DFT results

| Crystal | Case | Theory | Remark | Result |
|---|---|---|---|---|
| a-GaZnO (Ga:Zn = 1:1) | Ga atom (neighbours O at 1.84, 1.85, 1.89 and 1.94 Å; nearest metal Zn at 3.00 Å; 4.5 Å from the defect) at an O vacancy holding one H (charge 0; as H on metal; the missing O was bonded to 1 Ga and 3 Zn; nearest metals Zn at 1.9 Å, Zn at 2.1 Å, Ga at 2.1 Å, Zn at 3.0 Å and Ga at 3.3 Å) | HSE06 on r2SCAN geometries | a learned potential made the glass; the structure isn't a minimum in HSE06; it may ionize in a larger cell; this form is never the stable one in HSE06 | s-orbital spin population in the atom's PAW sphere 0.007 electrons; atomic p spin population (PAW sphere) 0.001 electrons; d-orbital spin population in the atom's PAW sphere 0.000 electrons |
| amorphous Ga2O3 | Ga atom (neighbours O at 1.85 and 1.88 Å; H at 1.71 Å; nearest metal Ga at 3.01 Å; 1.71 Å from the defect) with the most spin in its sphere at an O vacancy holding one H (charge 0; as H on metal; the missing O was bonded to 3 Ga; nearest metals Ga at 1.9 Å, Ga at 2.2 Å, Ga at 2.3 Å, Ga at 3.0 Å and Ga at 3.5 Å) | LAK on r2SCAN geometries | a learned potential made the glass; this form is never the stable one in HSE06 | s-orbital spin population in the atom's PAW sphere 0.220 electrons; atomic p spin population (PAW sphere) 0.126 electrons; d-orbital spin population in the atom's PAW sphere -0.001 electrons |
| a-GaZnO (Ga:Zn = 5:1) | O atom (neighbours Ga at 1.79 Å (which has 3 O), Ga at 1.82 Å (4 O), Zn at 2.08 Å (5 O); 3.11 Å from the defect) at an O vacancy with one H 2.2 Å away (charge 0; as H on metal; the missing O was bonded to 2 Ga and 1 Zn; the metals nearest to the vacant site are Ga at 1.8 Å, Ga at 2.0 Å, Zn at 2.4 Å, Ga at 3.1 Å and Ga at 3.1 Å) | LAK on r2SCAN geometries | a learned potential made the glass; this form is never the stable one in HSE06 | s-orbital spin population in the atom's PAW sphere 0.002 electrons; atomic p spin population (PAW sphere) 0.063 electrons |
| amorphous In-Ga-Zn-O (In:Ga:Zn = 1:3:6) | O atom (neighbours Zn at 1.95 Å (which has 4 O), Zn at 2.00 Å (4 O), Zn at 2.11 Å (4 O), In at 2.52 Å (4 O); 4.33 Å from the defect) at an O vacancy holding one H (charge 0; as H on metal; the missing O was bonded to 1 In, 1 Ga and 2 Zn; nearest metals Ga at 1.9 Å, Zn at 2.0 Å, Zn at 2.3 Å, In at 2.8 Å and Ga at 3.6 Å) | r2SCAN meta-GGA | a learned potential made the glass; it may ionize in a larger cell; this form is never the stable one in HSE06 | s-orbital spin population in the atom's PAW sphere 0.016 electrons; atomic p spin population (PAW sphere) 0.072 electrons |
| a-InGaO (In:Ga = 1:5) | Ga atom (neighbours O at 1.84, 1.88, 1.94, 1.95 and 2.30 Å; nearest metal Ga at 2.81 Å; 4.32 Å from the defect) at an O vacancy with one H 3.0 Å away (charge 0; as H on metal; the missing O was bonded to 3 Ga; the metals nearest to the vacant site are Ga at 1.6 Å, Ga at 1.8 Å, Ga at 2.2 Å, Ga at 3.5 Å and Ga at 3.5 Å) | LAK on r2SCAN geometries | a learned potential made the glass; this form is never the stable one in HSE06 | s-orbital spin population in the atom's PAW sphere 0.004 electrons; atomic p spin population (PAW sphere) 0.003 electrons; d-orbital spin population in the atom's PAW sphere 0.001 electrons |
| InGaZnO4 in the amorphous state | In atom (neighbours O at 2.09, 2.15, 2.17, 2.17 and 2.20 Å; nearest metal Ga at 2.93 Å; 2.76 Å from the defect) at an O vacancy with one H 2.5 Å away (charge 0; as H on metal; the missing O was bonded to 2 In and 2 Zn; the metals nearest to the vacant site are In at 2.3 Å, Zn at 2.4 Å, Zn at 2.4 Å, In at 2.8 Å and Zn at 2.9 Å) | r2SCAN meta-GGA | a learned potential made the glass; it may ionize in a larger cell; this form is never the stable one in HSE06 | s-orbital spin population in the atom's PAW sphere 0.007 electrons; atomic p spin population (PAW sphere) 0.002 electrons; d-orbital spin population in the atom's PAW sphere 0.000 electrons |
| a-GaZnO (Ga:Zn = 1:2) | Ga atom (neighbours O at 1.82, 1.83 and 1.86 Å; nearest metal Zn at 2.98 Å; 1.74 Å from the defect) with the most spin in its sphere at an O vacancy (charge +1; the missing O was bonded to 3 Ga and 1 Zn; nearest metals Ga at 1.7 Å, Ga at 1.9 Å, Ga at 2.3 Å, Zn at 2.4 Å and Ga at 3.1 Å) | HSE06 on r2SCAN geometries | a learned potential made the glass; this form is never the stable one in HSE06 | s-orbital spin population in the atom's PAW sphere 0.044 electrons; atomic p spin population (PAW sphere) 0.080 electrons; d-orbital spin population in the atom's PAW sphere 0.014 electrons |
| amorphous In-Ga-Zn-O (In:Ga:Zn = 2:3:1) | O atom (neighbours Ga at 1.87 Å (which has 4 O), In at 2.10 Å (4 O), In at 2.25 Å (6 O); 3.1 Å from the defect) at an O vacancy with one H 3.3 Å away (charge 0; as H on metal; the missing O was bonded to 2 In, 1 Ga and 1 Zn; the metals nearest to the vacant site are In at 1.9 Å, In at 2.0 Å, In at 2.6 Å, In at 2.8 Å and Ga at 3.4 Å) | LAK on r2SCAN geometries | a learned potential made the glass; this form is never the stable one in HSE06 | s-orbital spin population in the atom's PAW sphere 0.008 electrons; atomic p spin population (PAW sphere) 0.089 electrons |
| amorphous In-Ga-Zn oxide (In:Ga:Zn = 1:3:2) | In atom (neighbours O at 2.12, 2.14, 2.20, 2.20, 2.21 and 2.25 Å; nearest metal In at 3.19 Å; 5.07 Å from the defect) at an O vacancy with one H 4.2 Å away (charge 0; as H on metal; the missing O was bonded to 2 In and 1 Ga; the metals nearest to the vacant site are Ga at 1.9 Å, Zn at 1.9 Å, Zn at 2.3 Å, In at 3.1 Å and Ga at 3.8 Å) | r2SCAN meta-GGA | a learned potential made the glass; this form is never the stable one in HSE06 | s-orbital spin population in the atom's PAW sphere 0.003 electrons; atomic p spin population (PAW sphere) 0.002 electrons; d-orbital spin population in the atom's PAW sphere 0.001 electrons |
| amorphous In-Ga-Zn-O (In:Ga:Zn = 5:1:3) | O atom (neighbours In at 2.02 Å (which has 4 O), In at 2.17 Å (6 O), In at 2.18 Å (6 O); 3.15 Å from the defect) at an O vacancy with one H 2.3 Å away (charge 0; as H on metal; the missing O was bonded to 3 In and 1 Zn; the metals nearest to the vacant site are In at 1.9 Å, In at 2.0 Å, In at 2.7 Å, Zn at 2.7 Å and In at 3.4 Å) | HSE06 on r2SCAN geometries | a learned potential made the glass; the structure isn't a minimum in HSE06; this form is never the stable one in HSE06 | s-orbital spin population in the atom's PAW sphere 0.005 electrons; atomic p spin population (PAW sphere) 0.061 electrons |
| amorphous In-Ga-Zn oxide (In:Ga:Zn = 3:2:1) | In atom (neighbours O at 2.06, 2.16, 2.21, 2.29, 2.35, 2.40 and 2.48 Å; nearest metal Zn at 2.88 Å; 4.09 Å from the defect) at an O vacancy holding one H (charge 0; as H on metal; the missing O was bonded to 4 In; nearest metals In at 2.1 Å, In at 2.1 Å, In at 2.1 Å, In at 2.6 Å and In at 2.9 Å) | LAK on r2SCAN geometries | a learned potential made the glass; it may ionize in a larger cell; this form is never the stable one in HSE06 | s-orbital spin population in the atom's PAW sphere 0.004 electrons; atomic p spin population (PAW sphere) 0.002 electrons; d-orbital spin population in the atom's PAW sphere 0.001 electrons |
| amorphous In-Ga-Zn-O (In:Ga:Zn = 1:4:1) | H atom (neighbours Ga at 1.60 Å (which has 3 O), In at 2.06 Å (5 O); nearest O at 2.66 and 2.69 Å) at an O vacancy holding one H (charge 0; as H on metal; the missing O was bonded to 1 In and 2 Ga; nearest metals Ga at 1.7 Å, In at 2.2 Å, Ga at 2.9 Å, Ga at 3.2 Å and Ga at 3.6 Å) | HSE06 on r2SCAN geometries | a learned potential made the glass; it may ionize in a larger cell; this form is never the stable one in HSE06 | s-orbital spin population in the atom's PAW sphere 0.001 electrons |
| a-GaZnO (Ga:Zn = 2:1) | Ga atom (neighbours O at 1.89, 1.89, 1.99, 2.04 and 2.06 Å; nearest metal Ga at 2.82 Å; 2.1 Å from the defect) at an O vacancy with one H 3.0 Å away (charge 0; as H on metal; the missing O was bonded to 2 Ga and 2 Zn; the metals nearest to the vacant site are Ga at 1.9 Å, Zn at 2.1 Å, Ga at 2.1 Å, Zn at 3.2 Å and Ga at 3.2 Å) | HSE06 on r2SCAN geometries | a learned potential made the glass; this form is never the stable one in HSE06 | s-orbital spin population in the atom's PAW sphere 0.003 electrons; atomic p spin population (PAW sphere) 0.004 electrons; d-orbital spin population in the atom's PAW sphere 0.003 electrons |
| amorphous In-Ga oxide (In:Ga = 1:2) | Ga atom (neighbours O at 1.85, 1.85, 1.87 and 1.90 Å; nearest metal In at 2.97 Å; 3.08 Å from the defect) at an O vacancy holding one H (charge 0; as H on metal; the missing O was bonded to 3 Ga; nearest metals Ga at 1.6 Å, Ga at 2.2 Å, Ga at 2.6 Å, Ga at 2.8 Å and Ga at 3.1 Å) | r2SCAN meta-GGA | a learned potential made the glass; this form is never the stable one in HSE06 | s-orbital spin population in the atom's PAW sphere 0.001 electrons; atomic p spin population (PAW sphere) 0.001 electrons; d-orbital spin population in the atom's PAW sphere 0.001 electrons |
| a-GaZnO (Ga:Zn = 1:5) | Zn atom (neighbours O at 1.88, 1.99 and 2.01 Å; nearest metal Ga at 2.70 Å; 1.94 Å from the defect) at an O vacancy with one H 3.4 Å away (charge 0; as H on metal; the missing O was bonded to 1 Ga and 3 Zn; the metals nearest to the vacant site are Ga at 1.6 Å, Zn at 1.9 Å, Zn at 2.4 Å, Zn at 2.5 Å and Zn at 3.3 Å) | HSE06 on r2SCAN geometries | a learned potential made the glass; the structure isn't a minimum in HSE06; this form is never the stable one in HSE06 | s-orbital spin population in the atom's PAW sphere 0.033 electrons; atomic p spin population (PAW sphere) 0.049 electrons; d-orbital spin population in the atom's PAW sphere 0.014 electrons |